Simulation summary

Rh self-diffusion along the coincidence interface of Rh(111) with N-terminated wurtzite AlN(000-1), matched at 4:3 surface cells, rotated by 30°, AlN strained by -0.1% and -0.1%
functional: PBEsol
remark: the same calculation in r2SCAN missed its lab check; an idealized interface; may depend on the cell's width
rhodium vacancy migration barrier in the [1̄01] direction: 1.73 eV
rhodium vacancy migration barrier in the [12̄1] direction: 1.73 eV
E_m of the Rh self-interstitial along [1̄01]: 0.09 eV
E_m of the Rh self-interstitial along [12̄1]: 0.09 eV

self-diffusion in pure bulk rhodium
functional: r²SCAN+rVV10
remark: the same calculation in r2SCAN missed its lab check
migration barrier of the Rh vacancy: 1.96 eV
migration barrier of the Rh self-interstitial: 0.25 eV